compound  case  method  mean length of its O-Zr bonds to the surface before the kick [Å]  atoms-in-molecules (AIM) charge on the kicked O before the impulse [e]  average Bader charge on the bonded Zr neighbours prior to recoil [e]
fluorinated monoclinic ZrO2(001) surface with 7.5 bridging fluorine atoms per square nanometre  recoil ejection of O from the surface, kick along the outward normal to the O atom, which has 3 O-Zr bonds to the surface and lies 1.75 Å below the highest atom, 1.07 nm² cell at 0 K  r²SCAN  2.12  -1.32  2.67